Simulation summary

Crystal, Symmetry, Theory, Remark, Total magnetic moment per atom [μ_B/atom]
La2Au2Cd, P4/mbm, r²SCAN, -, 0.00
C2H7B7P2ICl, P21/c, r²SCAN, -, 0.00
Li3Sr3Ni4N4, Immm, r²SCAN, the magnetic order is undecided, 0.04
K3BAs2, C2/c, r²SCAN, -, 0.00
thortveitite-type scandium digermanate, -, r²SCAN, -, 0.00
Sc5ZrCo4, Cm, r²SCAN, -, 0.00
Ba2CuTeO6, I4/mmm, HSE, -, 0.00
Ca2MoO5, C2, r²SCAN, -, 0.00
Yb2Fe3O7, P63/mmc, r²SCAN, -, 0.00
Ti5Al2C3, R-3m, r²SCAN, -, 0.00
Li2CaAl2Si2, R-3m, r²SCAN, -, 0.00
Ti6SiN4, P63/mmc, r²SCAN, the magnetic order is undecided, 0.09